Simulation summary

H6VO3F3 (R3m) was studied in r²SCAN (remark: doubtful: it includes the strain energy of another functional's geometry), where its heat of formation equals -1.76 eV atom⁻¹.

La2MgN3 (Immm) was studied in r²SCAN, where its calculated E_gap equals 0.00 eV.

Within PET-OMat-S (machine-learned potential), MgCoCu2B (P4/mmm) (remark: without LO-TO splitting) is found to have a top zone-centre optical mode of 648 cm^-1.

Within DFT-LDA, cubic antiperovskite Sr3SiO is found to have a heat of formation of -1.49 eV atom⁻¹.